DFT results

Crystal	Space group	Method	Remark	E<sub>f</sub> [eV per atom]	observed
PbPdEu	Pnma, #62	PBE+U	-	-0.60	-
ordered Al<sub>0.5</sub>In<sub>0.5</sub>Sb	Ima2, #46	PBE+D3	-	-0.14	-
Ni<sub>2</sub>CoMn	R3m, #160	DFT-PBEsol	-	0.07	-
ordered Mg<sub>0.25</sub>Cd<sub>0.5</sub>Zn<sub>0.25</sub>S	P3m1, #156	DFT (LDA)	doubtful: it includes the strain energy of another functional's geometry	-0.90	-
Zn2ScAl3O8	Cm	MACE-MPA-0+D3(BJ) (machine-learned potential)	-	-2.81	-
HfTi<sub>3</sub>CP<sub>3</sub>	R3m, #160	PET-MAD-S 1.6 (machine-learned potential)	-	-1.13	-
Mg2Zn3SeTe4	R3m	PET-OMAD-S+D3(BJ) (machine-learned potential)	-	-0.51	-
TiWSi4	F222	DFT-PBE	doubtful: it includes the strain energy of another functional's geometry	-0.42	-
Hg<sub>3</sub>Cd<sub>3</sub>S<sub>5</sub>Se	P3m1, #156	DFT (r2SCAN)	-	-0.50	-
Nb<sub>2</sub>O<sub>5</sub>	Pbam, #55	SevenNet-l3i5+D3(BJ) (machine-learned potential)	-	-2.41	Nb2O5 (phase not stated): formation enthalpy -2.821 eV/atom (298 K)
V<sub>2</sub>La<sub>2</sub>O<sub>9</sub>	C2/m, #12	r2SCAN+rVV10	doubtful: it includes the strain energy of another functional's geometry	-2.77	-
Zr<sub>5</sub>C<sub>2</sub>N<sub>3</sub>	R-3m, #166	PET-OMat-S (machine-learned potential)	-	-1.48	-
stannite Cu2HgSiTe4	I-42m	DFT-PBE	-	-0.05	-
ordered HfVSi<sub>1.5</sub>Ge<sub>0.5</sub>	Pm, #6	DFT (r2SCAN)	-	-0.51	-
Sn<sub>4</sub>NiBa	Pnma, #62	DFT-PBE	-	-0.30	-
In3GaAl3Sb7	R3m	DFT-PBEsol	-	-0.08	-